RPBE run on diffusion of the interstitial H along the Σ5 (310)[001] symmetric tilt grain boundary in L12 Al3Sc (remark: not checked against measurements) finished: segregation energy from the same defect in bulk Al3Sc (negative if bound) = -0.67 eV